DFT results

crystal  symmetry  theory  modulus of rigidity (G) [GPa]  tensile modulus [GPa]
EuRhGa2  Cmcm  r2SCAN meta-GGA  26  68